Computed values

According to r2SCAN meta-GGA, cubic Ti-Nb-Re compound Ti₂NbRe [Fm-3m] has a D_calc of 9.67 g/cm³, an energy relative to the most stable decomposition products of 129 meV/atom, a crystal binding energy relative to isolated atoms of 5.97 eV per atom and a DOS(E_F) of 1.36 per eV per atom.